First-principles data

When the ordered MgGeAs1.5P0.5 (1 1 -1) surface (C2, monoclinic) is calculated with r²SCAN, the surface energy γ is 0.70 J/m². We ran r²SCAN on Mn2TbGe2 (I4/mmm, tetragonal) and found that its density ρ is 7.59 g/cm^3, its E_compound − E_competing phases is -51 meV per atom and its DOS at E_F is 0.48 per eV per atom. We ran HSE on ZrNa2O3 (C2/c, monoclinic) and found that its theoretical electronic band gap is 5.38 eV. When eta-Ti3N2 (spin-unpolarized) is calculated with r²SCAN, the average volume per atom is 11.2 A^3/atom. When Cd4SrGe2 (Cmmm, orthorhombic) is calculated with r²SCAN, the density ρ is 7.02 g/cm^3, the E_compound − E_competing phases is 20 meV per atom, the crystal binding energy relative to isolated atoms is 2.23 eV atom⁻¹ and the DOS at E_F is 0.23 per eV per atom. We ran r²SCAN+U+rVV10 on elpasolite MoNaCs2Cl6 and found that its average volume per atom is 27.9 A^3/atom. We ran a hydrogen-like model (on r²SCAN's band mass) on a substitutional Nb impurity at the Sn site in rutile SnO2 (remark: a hydrogen-like estimate) and found that its HSE06 donor ionization energy is 0.02 eV and its min(E_T − E_V, E_C − E_T) for the deepest defect level in HSE06 is 0.02 eV. We ran r²SCAN, against HSE06's band edges on a substitutional Co impurity at the Ga site in GaZnAsS (R3m, rhombohedral) and found that its E_A − E_V is 0.62 eV and its ionization energy of the deepest defect level, measured from the nearer band edge is 0.62 eV. When the Co3Mn2Si (11-20) surface (P63/mmc, hexagonal) (slab: large) is calculated with r²SCAN, the H2O adsorption energy (r2SCAN) is -0.72 eV, the NH3 adsorption energy (r2SCAN) is -1.01 eV and the ΔE_ad(H2O) − ΔE_ad(NH3) from DFT with r²SCAN is 0.286 eV. In the lab, La2Ti2O7 (monoclinic perovskite, P21) shows a band gap of 3.8 eV. When La2Ti2O7 (Cmc21) is calculated with HSE, the theoretical electronic band gap is 4.54 eV. We ran RPBE on the FeScGe (0001) surface (P-62m, hexagonal) (slab: large) and found that its DFT (RPBE) adsorption energy for O* is -3.256 eV. When the (20-21) surface of HoY3 (P63/mmc) is calculated with r²SCAN, the work function is 3.10 eV. We ran HSE on SnZnRb2Te4 (I-42m, tetragonal) and found that its formation energy is -0.75 eV atom⁻¹. When the Nb15Ba2O32 (0001) surface (R-3, rhombohedral) is calculated with RPBE, the DFT (RPBE) adsorption energy for H* is -0.99 eV, the DFT (RPBE) adsorption energy for S* is -1.66 eV and the difference in energy of adsorption (H minus S) at the GGA-RPBE level is 0.67 eV. We ran r²SCAN on Sr2YNbO6 (P21/c) and found that its rigidity modulus is 78 GPa and its Young's modulus E is 198 GPa. When the EuH (1 1 1) surface (Fm-3m, cubic) is calculated with RPBE, the DFT (RPBE) adsorption energy for H* is -0.74 eV.